At the HSE06-D3(BJ)//r²SCAN+rVV10 level, the reaction NH2* → NH2(g) (desorption of a radical) at a surface Si atom at a step's edge on otherwise H-covered 4H-SiC(000-1) with bilayer steps (a neighbouring Si bears H, 2.62 nm² cell) (remark: not checked against measurements) shows a desorption energy of 4.56 eV.
At the rev-vdW-DF2//r²SCAN+rVV10 level, the reaction CH3* → CH3(g) (desorption of a radical) at a surface C atom on otherwise H-covered diamond(001)-2×1 (neighbouring C atom carrying H, lateral cell area 1.01 nm²) (remark: not checked against measurements) shows a desorption energy of 4.03 eV.
According to rev-vdW-DF2//r²SCAN+rVV10, the reaction CH3* → CH3(g) (desorption of a radical) at a surface In atom on otherwise clean InP(001) with the (2×4) mixed-dimer reconstruction (with a bare neighbouring P atom, 2.77 nm² surface cell) (remark: not checked against measurements) has a desorption energy of 1.30 eV.
According to r²SCAN+rVV10, the reaction CH3* → CH3(g) (desorption of a radical) at a surface As atom on otherwise clean GaAs(001)-c(4×4)β (a neighbouring As bears nothing, the dimer is the middle one of its block, 1.28 nm² cell) (remark: not checked against measurements) has a desorption energy of 1.17 eV.
According to r²SCAN+rVV10, the reaction H* → H(g) (desorption of a radical) at a surface N adatom on AlN(0001)-2×2, N adatom structure, H-covered (cell cross-section 1.00 nm² parallel to the surface) (remark: not checked against measurements) has a desorption energy of 5.09 eV.
According to r²SCAN+rVV10, the reaction Cl* → Cl(g) (desorption of a radical) at a surface As atom on otherwise pristine GaAs(001)-(2×4)β2 (a neighbouring As bears nothing, the dimer is a top one, 2.55 nm² cell) (remark: not checked against measurements) has a desorption energy of 1.89 eV.
According to RPBE//r²SCAN+rVV10, the reaction H* → H(g) (desorption of a radical) at a surface N adatom on GaN(0001)-2×2, N adatom structure, H-covered (cell cross-section 1.05 nm² parallel to the surface) (remark: not checked against measurements) has a desorption energy of 4.66 eV.
At the HSE06-D3(BJ)//r²SCAN+rVV10 level, the reaction Ga(CH3)2* → GaCH3* + CH3(g) (desorption of a radical) at a surface As atom on otherwise clean AlAs(110) surface (cell cross-section 1.36 nm² parallel to the surface) (remark: not checked against measurements; includes a rearrangement of the surface) shows a desorption energy of 2.92 eV.